Within DFT-r2SCAN, VFeSi (space group Pnma) is found to have a spin polarisation of the current along its most favourable direction of 0.0 %, a maximal altermagnetic spin-splitting energy of 0.00 eV, an average altermagnetic spin splitting of 0.000 eV and an energy of the lowest non-altermagnetic order relative to the lowest altermagnetic order of -3.6 meV per magnetic atom.

Within DFT-r2SCAN, MgMn2GeN (space group P4/mmm) is found to have a spin polarisation of the current along its most favourable direction of 26 %, a maximal altermagnetic spin-splitting energy of 1.87 eV, an average altermagnetic spin splitting of 0.539 eV and an energy of the lowest non-altermagnetic order relative to the lowest altermagnetic order of 50.9 meV per magnetic atom.

the scandium tungsten oxide ScWO4 (space group Pmc21) was studied in r2SCAN+U, where its spin polarisation of the current along its most favourable direction equals 0.0 %, its maximal altermagnetic spin-splitting energy equals 0.00 eV, its average altermagnetic spin splitting equals 0.000 eV and its energy of the lowest non-altermagnetic order relative to the lowest altermagnetic order equals -0.3 meV per magnetic atom.

the magnesium manganese germanide MgMn2Ge (space group Cmcm) was studied in DFT-r2SCAN, where its spin polarisation of the current along its most favourable direction equals 19 %, its maximal altermagnetic spin-splitting energy equals 1.27 eV, its average altermagnetic spin splitting equals 0.358 eV and its energy of the lowest non-altermagnetic order relative to the lowest altermagnetic order equals 85.1 meV per magnetic atom.

Within r2SCAN+rVV10, the thallium rhenium chloride TlReCl6 (space group C2/c) is found to have a spin polarisation of the current along its most favourable direction of 0.0 %, a maximal altermagnetic spin-splitting energy of 0.00 eV, an average altermagnetic spin splitting of 0.000 eV and an energy of the lowest non-altermagnetic order relative to the lowest altermagnetic order of -9.5 meV per magnetic atom.

Within r2SCAN+U, FeTiSiO5 (space group C2/c) is found to have a spin polarisation of the current along its most favourable direction of 0.0 %, a maximal altermagnetic spin-splitting energy of 0.00 eV, an average altermagnetic spin splitting of 0.000 eV and an energy of the lowest non-altermagnetic order relative to the lowest altermagnetic order of -2.4 meV per magnetic atom.

Within r2SCAN+U, the potassium manganese chloride K3Mn2Cl7 (space group I4/mmm) is found to have a spin polarisation of the current along its most favourable direction of 0.0 %, a maximal altermagnetic spin-splitting energy of 0.00 eV and an average altermagnetic spin splitting of 0.000 eV.

RuOCl2 (space group Immm) was studied in r2SCAN+rVV10, where its spin polarisation of the current along its most favourable direction equals 0.0 %, its maximal altermagnetic spin-splitting energy equals 0.00 eV and its average altermagnetic spin splitting equals 0.000 eV.

the iron molybdenum oxide FeMo2O6 (space group P-421m) was studied in r2SCAN+U, where its spin polarisation of the current along its most favourable direction equals 0.0 %, its maximal altermagnetic spin-splitting energy equals 0.00 eV, its average altermagnetic spin splitting equals 0.000 eV and its energy of the lowest non-altermagnetic order relative to the lowest altermagnetic order equals -30.2 meV per magnetic atom.

the cesium niobium iodide CsNbI3 (space group P63/mmc) was studied in r2SCAN+rVV10, where its spin polarisation of the current along its most favourable direction equals 0.0 %, its maximal altermagnetic spin-splitting energy equals 0.00 eV, its average altermagnetic spin splitting equals 0.000 eV and its energy of the lowest non-altermagnetic order relative to the lowest altermagnetic order equals -20.9 meV per magnetic atom.

Within DFT-r2SCAN, the barium gadolinium copper oxide Ba2GdCu3O6 (space group P4/mmm) is found to have a spin polarisation of the current along its most favourable direction of 0.0 %, a maximal altermagnetic spin-splitting energy of 0.00 eV and an average altermagnetic spin splitting of 0.000 eV.

Within r2SCAN+U, Mn2As2O7 (space group C2/m) is found to have a spin polarisation of the current along its most favourable direction of 0.0 %, a maximal altermagnetic spin-splitting energy of 0.00 eV and an average altermagnetic spin splitting of 0.000 eV.

Within r2SCAN+U, monoclinic Sr2CoWO6 is found to have a spin polarisation of the current along its most favourable direction of 0.0 %, a maximal altermagnetic spin-splitting energy of 0.00 eV, an average altermagnetic spin splitting of 0.000 eV and an energy of the lowest non-altermagnetic order relative to the lowest altermagnetic order of -8.3 meV per magnetic atom.

the vanadium cobalt phosphide VCoP (space group Pnma) was studied in DFT-r2SCAN, where its spin polarisation of the current along its most favourable direction equals 0.0 %, its maximal altermagnetic spin-splitting energy equals 0.00 eV, its average altermagnetic spin splitting equals 0.000 eV and its energy of the lowest non-altermagnetic order relative to the lowest altermagnetic order equals -23.0 meV per magnetic atom.

Within r2SCAN+U, the barium iron tantalum oxide Ba3FeTa2O9 (space group P-3m1) is found to have a spin polarisation of the current along its most favourable direction of 0.0 %, a maximal altermagnetic spin-splitting energy of 0.00 eV and an average altermagnetic spin splitting of 0.000 eV.

the rubidium manganese chloride Rb2MnCl6 (space group Fm-3m) was studied in r2SCAN+U+rVV10, where its spin polarisation of the current along its most favourable direction equals 0.0 %, its maximal altermagnetic spin-splitting energy equals 0.00 eV and its average altermagnetic spin splitting equals 0.000 eV.

Within r2SCAN+U, NiSO4·H2O (space group C2/c) is found to have a spin polarisation of the current along its most favourable direction of 0.0 %, a maximal altermagnetic spin-splitting energy of 0.00 eV, an average altermagnetic spin splitting of 0.000 eV and an energy of the lowest non-altermagnetic order relative to the lowest altermagnetic order of -0.3 meV per magnetic atom.

Within r2SCAN+U, Co2(PO4)F (space group P-1) is found to have a spin polarisation of the current along its most favourable direction of 0.0 %, a maximal altermagnetic spin-splitting energy of 0.00 eV and an average altermagnetic spin splitting of 0.000 eV.

the lithium rhodium oxide Li2RhO3 (space group C2/m) was studied in DFT-r2SCAN, where its spin polarisation of the current along its most favourable direction equals 0.0 %, its maximal altermagnetic spin-splitting energy equals 0.00 eV and its average altermagnetic spin splitting equals 0.000 eV.

Within DFT-r2SCAN, perovskite CaRhO3 (space group Pnma) is found to have a spin polarisation of the current along its most favourable direction of 0.0 %, a maximal altermagnetic spin-splitting energy of 0.00 eV and an average altermagnetic spin splitting of 0.000 eV.

Within r2SCAN+rVV10, the rubidium scandium chloride RbScCl3 (space group Imma) is found to have a spin polarisation of the current along its most favourable direction of 0.0 %, a maximal altermagnetic spin-splitting energy of 0.00 eV and an average altermagnetic spin splitting of 0.000 eV.

the barium nickel oxide Ba3NiO4 (space group R3c) was studied in r2SCAN+U, where its spin polarisation of the current along its most favourable direction equals 0.0 %, its maximal altermagnetic spin-splitting energy equals 0.00 eV, its average altermagnetic spin splitting equals 0.000 eV and its energy of the lowest non-altermagnetic order relative to the lowest altermagnetic order equals -0.4 meV per magnetic atom.

Within DFT-r2SCAN, the dysprosium cobalt manganese oxide Dy2CoMnO6 (space group P21/m) is found to have a spin polarisation of the current along its most favourable direction of 0.0 %, a maximal altermagnetic spin-splitting energy of 0.00 eV, an average altermagnetic spin splitting of 0.000 eV and an energy of the lowest non-altermagnetic order relative to the lowest altermagnetic order of -22.3 meV per magnetic atom.

NaMn2SbTe (space group P3m1) was studied in r2SCAN+rVV10, where its spin polarisation of the current along its most favourable direction equals 0.0 %, its maximal altermagnetic spin-splitting energy equals 0.00 eV and its average altermagnetic spin splitting equals 0.000 eV.

Within r2SCAN+rVV10, the cesium lead copper chloride Cs2PbCuCl6 (space group I4/mmm) is found to have a spin polarisation of the current along its most favourable direction of 0.0 %, a maximal altermagnetic spin-splitting energy of 0.00 eV and an average altermagnetic spin splitting of 0.000 eV.

the lead manganese oxide PbMnO4 (space group I41md) was studied in r2SCAN+U, where its spin polarisation of the current along its most favourable direction equals 0.0 %, its maximal altermagnetic spin-splitting energy equals 0.00 eV, its average altermagnetic spin splitting equals 0.000 eV and its energy of the lowest non-altermagnetic order relative to the lowest altermagnetic order equals -2.8 meV per magnetic atom.

the rubidium copper nickel fluoride RbCuNiF6 (space group Imma) was studied in DFT-r2SCAN, where its spin polarisation of the current along its most favourable direction equals 0.0 %, its maximal altermagnetic spin-splitting energy equals 0.00 eV, its average altermagnetic spin splitting equals 0.000 eV and its energy of the lowest non-altermagnetic order relative to the lowest altermagnetic order equals -39.1 meV per magnetic atom.

Within DFT-r2SCAN, the barium nickel hydride Ba2NiH5 (space group I4mm) is found to have a spin polarisation of the current along its most favourable direction of 0.0 %, a maximal altermagnetic spin-splitting energy of 0.00 eV and an average altermagnetic spin splitting of 0.000 eV.

Within DFT-r2SCAN, monoclinic CrS is found to have a spin polarisation of the current along its most favourable direction of 0.0 %, a maximal altermagnetic spin-splitting energy of 0.00 eV, an average altermagnetic spin splitting of 0.000 eV and an energy of the lowest non-altermagnetic order relative to the lowest altermagnetic order of -114.5 meV per magnetic atom.

Within DFT-r2SCAN, K2Cu2TeO6 (space group C2/m) is found to have a spin polarisation of the current along its most favourable direction of 0.0 %, a maximal altermagnetic spin-splitting energy of 0.00 eV and an average altermagnetic spin splitting of 0.000 eV.

O'3-NaMnO2 was studied in r2SCAN+U, where its spin polarisation of the current along its most favourable direction equals 0.0 %, its maximal altermagnetic spin-splitting energy equals 0.00 eV and its average altermagnetic spin splitting equals 0.000 eV.

Within r2SCAN+rVV10, Cs2RhOCl5 (space group Cmcm) is found to have a spin polarisation of the current along its most favourable direction of 0.0 %, a maximal altermagnetic spin-splitting energy of 0.00 eV and an average altermagnetic spin splitting of 0.000 eV.